Simulation summary

With r2SCAN, we obtain for a free-standing 1.56 nm diameter [100] nanowire of Au (space group Fm-3m) (45 atoms per repeat, 300 K, current along the wire, by projection on atomic spheres) a relative contribution of under-coordinated atoms to the ballistic conductance of 52.0 %.
With r2SCAN, we obtain for a free-standing 0.5 nm thick (010) film of NiSi (space group Pnma) (3 atomic layers, 300 K, current along [100], by projection on atomic spheres) a fraction of the ballistic conductance carried by layer 1 from the top (Ni/Si) of 36.1 % and a fraction of the ballistic conductance carried by layer 2 from the top (Ni/Si) of 27.7 %.
Calculations on an unsupported (001) film with a thickness of 2.98 nm, made of titanium disilicide (space group Fddd) (a < b < c, 14 atomic layers thick, T = 300 K, transport along [1-10], projected onto atomic spheres) with r2SCAN yield a fraction of the ballistic conductance carried by layer 1 from the top (Ti/Si) of 10.2 %, a fraction of the ballistic conductance carried by layer 2 from the top (Ti/Si) of 5.8 %, a fraction of the ballistic conductance carried by layer 3 from the top (Ti/Si) of 6.4 %, a fraction of the ballistic conductance carried by layer 4 from the top (Ti/Si) of 6.3 %, a fraction of the ballistic conductance carried by layer 5 from the top (Ti/Si) of 6.6 % and a fraction of the ballistic conductance carried by layer 6 from the top (Ti/Si) of 7.4 %.
With r2SCAN, we obtain for a freestanding nanowire (growth direction [100], diameter 1.58 nm) of intermetallic PtAl (space group P2_13) (wire stoichiometry Al33Pt33, 66-atom 1D unit cell, axial current, 300 K, resolved by projection on spheres around the atoms) (remark: the k-mesh may miscount a channel) a relative contribution of under-coordinated atoms to the ballistic conductance of 61.0 %.
With r2SCAN, we obtain for an unsupported (111) film with a thickness of 3.99 nm, made of cobalt disilicide (space group Fm-3m) (39 atomic layers thick, Si surface and Co subsurface layers 0.77 Å apart on each side before relaxation, [10-1] transport at 300 K, resolved by projection onto atom-centered spheres) a relative contribution of atomic layer 1 from the top (silicon) to the ballistic conductance of 1.4 %, a relative contribution of atomic layer 2 from the top (cobalt) to the ballistic conductance of 7.6 %, a relative contribution of atomic layer 3 from the top (silicon) to the ballistic conductance of 1.0 %, a relative contribution of atomic layer 4 from the top (silicon) to the ballistic conductance of 0.8 %, a relative contribution of atomic layer 5 from the top (cobalt) to the ballistic conductance of 6.0 % and a relative contribution of atomic layer 6 from the top (silicon) to the ballistic conductance of 0.8 %.
With r2SCAN, we obtain for an unsupported (111) film with a thickness of 3.06 nm, made of titanium nitride (space group Fm-3m) (25 atomic layers, Ti-terminated on both sides, T = 300 K, transport along [10-1], projected onto atomic spheres) (remark: magnetic here, unlike the bulk, perhaps spuriously) a relative contribution of atomic layer 7 from the top (titanium) to the ballistic conductance of 6.6 %, a relative contribution of atomic layer 8 from the top (nitrogen) to the ballistic conductance of 1.0 %, a relative contribution of atomic layer 9 from the top (titanium) to the ballistic conductance of 8.0 %, a relative contribution of atomic layer 10 from the top (nitrogen) to the ballistic conductance of 0.9 %, a relative contribution of atomic layer 11 from the top (titanium) to the ballistic conductance of 7.1 % and a relative contribution of atomic layer 12 from the top (nitrogen) to the ballistic conductance of 1.0 %.
Calculations on an unsupported (111) film with a thickness of 4.97 nm, made of nickel disilicide (space group Fm-3m) (48 atomic layers thick, Si surface and Ni subsurface layers 0.78 Å apart on each side before relaxation, [10-1] transport at 300 K, resolved by projection onto atom-centered spheres) with r2SCAN yield a relative contribution of atomic layer 31 from the top (silicon) to the ballistic conductance of 1.1 %, a relative contribution of atomic layer 32 from the top (nickel) to the ballistic conductance of 4.0 %, a relative contribution of atomic layer 33 from the top (silicon) to the ballistic conductance of 1.1 %, a relative contribution of atomic layer 34 from the top (silicon) to the ballistic conductance of 1.1 %, a relative contribution of atomic layer 35 from the top (nickel) to the ballistic conductance of 3.9 % and a relative contribution of atomic layer 36 from the top (silicon) to the ballistic conductance of 1.1 %.
With r2SCAN, we obtain for a freestanding nanowire (growth direction [001], diameter 1.72 nm) of copper dialuminide (space group I4/mcm) (wire stoichiometry Al52Cu26, 78-atom 1D unit cell, axial current, 300 K, resolved by projection on spheres around the atoms) (remark: the k-mesh may miscount a channel) a relative contribution of under-coordinated atoms to the ballistic conductance of 42.0 %.